PtCuAl2 (space group I-4m2)
functional: EAM (force field)
elastic constant C44: 64.79 GPa
Poisson's ratio (Hill): 0.352
v_L (polycrystal): 4.796 km/s
aggregate shear-wave velocity V_S: 2.295 km/s
Debye temperature (elastic): 316.3 K

HgCd5S4Te2 (space group R3)
functional: PET-MAD-S 1.6+D3(BJ) (machine-learned potential)
elastic constant C44: 11.25 GPa
Poisson's ratio (Hill): 0.376
v_L (polycrystal): 3.490 km/s
aggregate shear-wave velocity V_S: 1.557 km/s
Debye temperature (elastic): 172.2 K

Hg3ZnSe4 (space group I-42m)
functional: SevenNet-0 (machine-learned potential)
elastic constant C44: 17.04 GPa
Poisson's ratio (Hill): 0.377
v_L (polycrystal): 2.925 km/s
aggregate shear-wave velocity V_S: 1.300 km/s
Debye temperature (elastic): 142.2 K

GdIr (space group P63/mmc)
functional: PET-OMat-S (machine-learned potential)
elastic constant C44: 34.41 GPa
Poisson's ratio (Hill): 0.366
v_L (polycrystal): 3.416 km/s
aggregate shear-wave velocity V_S: 1.572 km/s
Debye temperature (elastic): 184.4 K

Pt4GeSi (space group P4/mmm)
functional: PET-OMat-S (machine-learned potential)
elastic constant C44: 48.78 GPa
Poisson's ratio (Hill): 0.360
v_L (polycrystal): 4.161 km/s
aggregate shear-wave velocity V_S: 1.947 km/s
Debye temperature (elastic): 256.7 K

MgNi3Ag2 (space group P-3m1)
functional: PET-OMat-S (machine-learned potential)
elastic constant C44: 29.70 GPa
Poisson's ratio (Hill): 0.389
v_L (polycrystal): 4.402 km/s
aggregate shear-wave velocity V_S: 1.878 km/s
Debye temperature (elastic): 262.3 K

Ga3Al2BN6 (space group P3m1)
functional: PET-OMat-S (machine-learned potential)
elastic constant C44: 92.74 GPa
Poisson's ratio (Hill): 0.400
empirical Vickers hardness estimate: 6.129 GPa
v_L (polycrystal): 7.170 km/s
aggregate shear-wave velocity V_S: 2.924 km/s
Debye temperature (elastic): 451.0 K

chalcopyrite magnesium silicon arsenide (space group I-42d)
functional: DFT (PBEsol)
elastic constant C44: 41.00 GPa
Poisson's ratio (Hill): 0.311
v_L (polycrystal): 5.241 km/s
aggregate shear-wave velocity V_S: 2.744 km/s
Debye temperature (elastic): 319.5 K

BaMg2PtSi (space group I4mm)
functional: PET-OMAD-S (machine-learned potential)
elastic constant C44: 24.40 GPa
Poisson's ratio (Hill): 0.305
v_L (polycrystal): 3.898 km/s
aggregate shear-wave velocity V_S: 2.067 km/s
Debye temperature (elastic): 242.1 K

KTlPb2Cl6 (space group R3)
functional: PET-MAD-S 1.6 (machine-learned potential)
elastic constant C44: 7.96 GPa
Poisson's ratio (Hill): 0.380
v_L (polycrystal): 2.593 km/s
aggregate shear-wave velocity V_S: 1.142 km/s
Debye temperature (elastic): 119.0 K

CsKBrI (space group R3m)
functional: PET-OMat-S (machine-learned potential)
elastic constant C44: 7.76 GPa
Poisson's ratio (Hill): 0.281
v_L (polycrystal): 2.304 km/s
aggregate shear-wave velocity V_S: 1.271 km/s
Debye temperature (elastic): 115.8 K

Au2HgSiTe4 (space group I-42m)
functional: DFT (PBEsol)
elastic constant C44: 24.15 GPa
Poisson's ratio (Hill): 0.369
v_L (polycrystal): 3.120 km/s
aggregate shear-wave velocity V_S: 1.419 km/s
Debye temperature (elastic): 152.9 K

NaAgTe (space group F-43m)
functional: DFT (PBEsol)
elastic constant C44: 15.42 GPa
Poisson's ratio (Hill): 0.338
v_L (polycrystal): 3.182 km/s
aggregate shear-wave velocity V_S: 1.573 km/s
Debye temperature (elastic): 177.2 K

HfIrAu2 (space group P4/mmm)
functional: PET-OMAD-S (machine-learned potential)
elastic constant C44: 97.39 GPa
Poisson's ratio (Hill): 0.347
v_L (polycrystal): 3.947 km/s
aggregate shear-wave velocity V_S: 1.909 km/s
Debye temperature (elastic): 250.7 K

CGeSi3 (space group R3m)
functional: PET-OMat-S (machine-learned potential)
elastic constant C44: 56.05 GPa
Poisson's ratio (Hill): 0.255
empirical Vickers hardness estimate: 8.637 GPa
v_L (polycrystal): 7.184 km/s
aggregate shear-wave velocity V_S: 4.121 km/s
Debye temperature (elastic): 533.7 K

LaAlCO (space group R-3m)
functional: SevenNet-l3i5+D3(BJ) (machine-learned potential)
elastic constant C44: 73.43 GPa
Poisson's ratio (Hill): 0.284
v_L (polycrystal): 6.364 km/s
aggregate shear-wave velocity V_S: 3.495 km/s
Debye temperature (elastic): 470.8 K